First-principles data

Zr3CCl4 in #156; r2SCAN; average in-plane plasma frequency (r2SCAN): 2.73 eV